the second transition state in the aqueous cleavage of the Si-O bond of Si(OSiH3)F2-OSiH3 (a cluster model of SiO2) by H3PO4, 4 further explicit waters, etchant at 1 mol/L, associative path; at this point: H transfer by ωB97M-V/SMD//B3LYP-D4 → Wiberg bond order between the central Si and the leaving O 0.47, charge of the central Si in Knizia's intrinsic atomic orbital scheme 1.97 e, leaving-oxygen IAO charge -0.90 e
monoclinic ZrO$_{2}$, Li-for-Zr substitution, charge -2, spin 1/2, about C1 symmetry, nucleus: Zr with 7 O at 2.03 to 2.25 Å, 2.17 Å from the atom with the most spin by HSE (remark: this charge is never the stable one) → Voronoi spin population of the atom -0.013 electrons, local s-channel spin population (PAW-sphere projection) -0.003 electrons, N$_{p}$↑ − N$_{p}$↓ in the atom's PAW sphere -0.001 electrons, d-projected spin magnetization within the atom's PAW sphere -0.011 electrons
beta-Ga2O3 (space group C2/m), P on O's site, on the O site with 4 Ga neighbours at a mean 2.01 Å, and after taking an electron on the O site with 3 Ga neighbours at a mean 1.87 Å, net spin 0 μB at charge +7 and 1 μB at charge +6 by HSE (remark: it has rearranged away from the named sites; the same atoms are lower as another defect; one charge is never the lowest (negative U); an unsure charge correction; such values missed their lab check) → Franck–Condon energy E$_{FC}$ in final charge state +7, from the ground-state geometry of initial charge state +6 2.50 eV
GaSb (space group F-43m), Fe on Ga's site at the Ga core of the 90° Shockley partial, Burgers vector 1/6⟨112⟩, line along ⟨110⟩, glide plane (111), core structure: glide set, with the double-period reconstruction, one defect per 17.3 Å of line by r²SCAN (remark: this method missed its lab check in Si; includes the potential of a charged line, which depends on the cell) → binding energy to the dislocation in charge state -1 (positive = attractive) 0.09 eV
Mo-for-Cu substitution at the (112)[1$\bar{1}$0] symmetric tilt grain boundary in the θ phase CuAl$_{2}$, solute on the Cu site 0.2 Å away from the interface plane, boundary area of 0.83 nm² per solute atom by r²SCAN (remark: not checked against measurements) → E$_{seg}$ vs. substitutional solute in bulk CuAl$_{2}$ (E$_{seg}$ < 0: segregation favored) -0.85 eV
Ir in place of one Mo atom 0.7 Å below the stepped Mo(321) surface by rev-vdW-DF2 (remark: this method missed its lab check on pure metals) → substitution energy E$_{sub}$ (Ir on the Mo site, elemental solid reference states) -0.42 eV, solute segregation energy (zero at the corresponding site 4.0 Å deep, negative where this site is more stable) -0.66 eV
gaseous AsCl2(NiPr2), name: dichloro(diisopropylamino)arsine by binary-encounter-Bethe (BEB) theory on Hartree-Fock orbitals with an ωB97M-V threshold (remark: not checked against measurements) → total electron ionization cross section at 70 eV 26.9 Å², total electron ionization cross section at 100 eV 26.1 Å², total electron ionization cross section at 200 eV 20.5 Å², total electron ionization cross section at 500 eV 11.9 Å², total electron ionization cross section at 1000 eV 7.21 Å²
Si DB with Si_2O backbonding near the Al$_{2}$O$_{3}$/Si(001) interface, 0.6 Å into the Si from interface 2, the lower (001) face of Si against Al2O3, total charge 0, reaction: Si-F + H2O → Si-OH + HF by HSE (remark: one path at one site in one model; an end point may not be fully relaxed; the path dips below its end; not checked against measurements) → reverse activation energy 0.60 eV, total-energy change from initial to final state 1.37 eV
amorphous InGaZnO4 with 6.9 OH per nm², band of the O-H stretch of hydrogen-bonded OH bonded to Ga and In (the higher in wavenumber of 2 such; one mode per cell) at the reacting site before the step O-H* + O-SiH2(NEt2)* → (O)2SiH2* + HNEt2 (earlier: SiH2(NEt2)2 binds at O-H and loses NEt2 as HNEt2), 1.2 nm² cell by rev-vdW-DF2 (remark: one small patch, and a learned potential made the glass) → average length of the stretching bonds 0.994 Å
Al-doped, O-deficient tetragonal Hf$_{0.25}$Zr$_{0.75}$O$_{2}$ (P42/nmc) with Al on 12.5% of cation sites and compensating vacancies on 3.12% of O sites, σ = 0, single SQS configuration, Zr$_{21}$Hf$_{7}$Al$_{4}$O$_{62}$ by GGA-PBEsol (remark: not checked against measurements; the tetragonal cell is distorted, and is tetragonal only on average) → mean electronic dielectric constant 5.18
reaction Hf(N(CH3)2)(NH2)(Cp)* → Hf(N(CH3)2)(Cp)* + NH2* on Hf/N-terminated HfN(100) by RPBE//rev-vdW-DF2 → E$_{a}$ from the adsorbed reactant 0.96 eV
amorphous In-Ga-Zn oxide (In:Ga:Zn = 5:1:6), O atom (bonded to 2 In and 1 Zn; to 3 In and 1 Zn without the defect; 2.87 Å from the defect) at an O vacancy holding two H (charge +2; as one H on metal and a hydroxyl; the missing O was bonded to 1 In and 2 Zn; nearest metals Zn at 1.9 Å, Zn at 2.0 Å, In at 2.2 Å, Zn at 2.7 Å and Zn at 3.1 Å) by r²SCAN (remark: such values missed their lab check; a learned potential made the glass) → NQCC C_Q for ¹⁷O 2.33 MHz, asymmetry η$_{Q}$ of the quadrupole coupling tensor 0.15
adsorbate-free Rh (111) facet, C atom (in C2H6N; bonded to 3 H and N; one of 2 alike) of reacted Ta(NMe2)5 (split into C8H24N4Ta (on Rh) and C2H6N (on Rh)), adsorbed at a surface density of 1.01 × 10¹⁴ per cm² by PBEsol ΔSCF on r2SCAN+rVV10 geometries (remark: not checked against measurements; other products may be lower) → C 1s XPS chemical shift vs. C bonded to 3 H and N in gas-phase Ta[N(CH3)2]5 (adsorbate-free surface work function added) -0.19 eV
Ru (space group P6$_{3}$/mmc, No. 194), brittle cleavage along a (0001) sheet of Cr solutes occupying Ru lattice sites, Cr coverage 3.95 atoms nm⁻² or 1 per 4 primitive 1×1 cells, no net cell charge, cleavage through a 2.13 Å interlayer gap by r2SCAN+rVV10 on r2SCAN geometries (remark: not checked against measurements; r2SCAN probably overstates the clean faces' magnetism) → Griffith work of fracture after relaxation (both fracture surfaces together) 6.38 J/m²
alpha-Al$_{2}$O$_{3}$ (space group R$\bar{3}$c, No. 167), pair made of a Mg-for-Al substitution and a Si-for-Al substitution, charge +1, spin 1/2, about C1 symmetry, nucleus: Si with 6 O at 1.76 to 1.89 Å, part of the defect, 5.56 Å from the atom with the most spin by DD-PBE0 on HSE06 geometries (remark: the isotropic part lacks core polarization) → ²⁹Si Fermi contact term 0.04 MHz, anisotropic ²⁹Si hyperfine constant b (A∥ = a + 2b) -0.08 MHz
amorphous InZnO_x (In/Zn = 1/2), O atom (bonded to 1 In and 3 Zn; 3.03 Å from the defect) at two interstitial H from a split H2 (charge 0; as one H on metal and a hydroxyl; the metals nearest to either H are Zn at 1.6 Å, Zn at 2.4 Å, Zn at 2.4 Å, Zn at 2.5 Å and In at 2.6 Å) by LAK on r2SCAN geometries (remark: such values missed their lab check; a learned potential made the glass) → NQCC C_Q for ¹⁷O -1.11 MHz
zinc-blende GaP (space group F-43m), O on P's site next to Te on P's site, charge +1, spin 1/2, about C1 symmetry, nucleus: O with 3 Ga at 1.95 to 2.02 Å, part of the defect, 2.93 Å from the atom with the most spin by HSE (remark: this charge is never the stable one) → ¹⁷O A$_{iso}$ -181 MHz, anisotropic ¹⁷O hyperfine coupling constant b (A∥ = a + 2b) -6.55 MHz, ¹⁷O nuclear quadrupole coupling e²Qq/h 6.75 MHz, asymmetry of the EFG tensor 0.12, Voronoi spin population of the atom 0.097 electrons, local s-channel spin population (PAW-sphere projection) 0.019 electrons
hydroxylated monoclinic HfO2(-111), with 2.3 terminal OH and 2.3 bridging OH per nm², intact adsorbed tBuOH, coverage 0.76 per nm² by r2SCAN on r2SCAN+rVV10 geometries → ΔE$_{vac}$ (adsorbate-covered minus adsorbate-free surface) -0.55 eV
zinc-blende BN, vanadium-for-B substitution, net magnetization 2 μB (q = 0), 3 μB (q = -1) by DD-r2SCAN (remark: such values missed their lab check) → free-to-bound emission linewidth at 0 K (hole capture in charge state -1) 0.54 eV
reaction H$_{2}$O + GeH(GeH$_{3}$)(SiH$_{3}$)$_{2}$ → H$_{2}$ + Ge(OH)(GeH$_{3}$)(SiH$_{3}$)$_{2}$ in aqueous solution, undissociated solutes at 1 mol L⁻¹ in pure water, no explicit solvent molecules by PBE0-D3(BJ)/SMD//B3LYP-D4 (remark: checked against only a few measurements) → reaction free energy at 25 °C 18.9 kJ mol⁻¹
SiH$_{3}$Cl/C54-TiSi$_{2}$(111) (Si termination, CH$_{3}$CH(CH$_{3}$)O precoverage 4.4 nm⁻²), surface cell area 1.36 nm² by optB88-vdW//rev-vdW-DF2 (remark: the same calculation in rev-vdW-DF2 missed its lab check on clean surfaces; the surface itself rearranges; the layer rearranges into a lower form than its reference; an adsorbed state may be short-lived; the search may have missed a lower arrangement of the layer) → E$_{ads}$ (negative if bound) -0.32 eV
amorphous In-Ga-Zn oxide (In:Ga:Zn = 1:2:1), O atom (bonded to 2 Ga and 1 Zn; 3.51 Å from the defect) at interstitial H (charge +1; as a hydroxyl; nearest metals Ga at 2.4 Å, Zn at 2.6 Å, Ga at 2.7 Å, Ga at 3.3 Å and In at 3.4 Å) by r²SCAN (remark: not checked against measurements; a learned potential made the glass; without the cell's charged background, about 0.2 eV higher per unit of positive charge; with the core hole its sign may differ) → initial-state ΔBE(O 1s) vs. the O mean in the defect-free film 0.20 eV, defect-induced initial-state shift in the O 1s binding energy of the same atom 0.04 eV
reaction Si2H6* → SiH3SiH2* + H* on Si-terminated PtSi(011) (axes b < a < c) precovered with 3.8 CH2CHCH2 per nm², surface cell area 1.58 nm² by rev-vdW-DF2 (remark: this method missed its lab check on clean surfaces' barriers; the saddle has no imaginary mode on a rigid slab; the barrier may be too low, as DFT didn't follow the whole path; it binds differently on the clean surface) → ΔE$_{TS}$ relative to the clean surface (gas-phase reference for both) 0.29 eV
an adatom of N on free-standing monolayer 1T-SnSe2 by rev-vdW-DF2 (remark: the same atoms are lower as another defect; not checked against measurements) → zero-charge defect formation energy, N$_{2}$ gas reservoir 2.57 eV
zircon (ZrSiO$_{4}$), interstitial B (B$_{\mathrm{i}}$) diffusion, path: the lowest for long-range travel, charge -1 by r²SCAN (remark: not checked against measurements) → migration barrier E$_{m}$ 1.22 eV
gas-phase protolysis MoO2(acac)2 + HCOOH → MoO2(HCOO)(acac) + Hacac, Hacac: acetylacetone (enol), acac: acetylacetonate by transition-state theory with Eckart tunneling on PW6B95-D3(BJ)//ωB97X-D3(BJ) (remark: the same calculation in ωB97M-V missed its lab check on rates; overstated, as the saddle lies below the reactants) → log10 of the bimolecular rate constant in cm³/(molecule·s) at 100 °C (high-pressure limit) -14.7, log10 of the bimolecular rate constant in cm³/(molecule·s) at 200 °C (high-pressure limit) -14.7, log10 of the bimolecular rate constant in cm³/(molecule·s) at 300 °C (high-pressure limit) -14.8, log10 of the bimolecular rate constant in cm³/(molecule·s) at 400 °C (high-pressure limit) -14.7
NiSi (space group Pnma, No. 62), carbon trapped by the nickel vacancy, 4 Si and 1 Ni around the carbon atom by PBEsol on rescaled r2SCAN geometries (remark: not checked against measurements) → E$_{b}$ of interstitial C to the vacancy (no ZPE, E$_{b}$ > 0 for attraction) 1.71 eV, zero-point-corrected vacancy binding energy E$_{bind}$ of interstitial C (ZPE from r2SCAN, positive when binding is favorable) 1.71 eV
MoOCl$_{4}$/Si$_{2}$Cl$_{6}$/H$_{2}$ thermal ALD of Mo$_{5}$Si$_{3}$ (dosed in that order) on Si-terminated Mo$_{5}$Si$_{3}$(110), doses: 10 Pa for 2 s then 100 Pa for 10 s then 100 Pa for 10 s, with 5 s purges by a mean-field microkinetic model on rev-vdW-DF2 (worse than guessing on published processes) (remark: this model missed its lab check; some by-products' volatility is assumed; saturation is unsure, as dense layers rebuild the surface; etching; that may be false, as this functional puts deposition too far uphill; etching may be this functional's error) → net growth per cycle of molybdenum at a deposition temperature of 400 °C -1.6 atoms/nm², net growth per cycle of silicon at a deposition temperature of 400 °C -0.94 atoms/nm²
α-cristobalite SiO$_{2}$(101) with a single-silanol surface concentration of 4.9 × 10¹⁴ cm⁻², reaction Sn-O-H* + LaCp3 → Sn-O-La(C5H5)2* + CpH (next cycle's ligand exchange; following O-H* + SnCl4 → O-SnCl3* + HCl and then O-SnCl3* + H2O → O-SnCl2(OH)* + HCl and then O-SnCl2(OH)* + H2O → O-SnCl(OH)2* + HCl and then O-SnCl(OH)2* + H2O → O-Sn(OH)3* + HCl; the grafted Sn is bonded to one O and one OH of the surface), 1.63 nm² supercell by HSE06-D3(BJ)//r2SCAN+rVV10 (remark: r2SCAN+rVV10 missed its lab check on barriers; the path ends above the lowest product, and the step's own rise may be far lower; the starting surface has a lower form) → overall barrier for reaction and desorption, taken as the largest uphill energy difference from any earlier to any later state 1.33 eV
wurtzite CdS, I-for-S substitution, under the most favourable growth conditions for the dopant, Δμ_I = -1.06 eV and Δμ_S = -1.57 eV relative to the elemental phases by r2SCAN+rVV10 with HSE06 band edges + a hydrogenic model with r2SCAN's band mass (remark: not converged with the cell's size; not checked against measurements) → formation energy at the VBM for charge state 0 0.85 eV
amorphous-phase Ru$_{48}$Mo$_{12}$N$_{40}$, melt-and-quench structure, atoms held fixed by r2SCAN + Kubo-Greenwood on PBEsol geometries (remark: this method missed its lab check on glasses; some light atoms bonded to each other; not fully relaxed; a learned potential made the glass) → ρ(T → 0) 191 μΩ cm
fluorine-terminated rutile SnO$_{2}$(110) at 9.3 F nm⁻², reaction Sn(OiPr)4* → Sn vacancy + Sn(OiPr)4(g) at a top Sn atom (originally bonded to 5 O and 1 F), 1.29 nm² surface cell by RPBE//r2SCAN+rVV10 (remark: not checked against measurements; a state may be metastable; crowded by its periodic images; sensitive to the slab's thickness) → energy to desorb the etch product -0.97 eV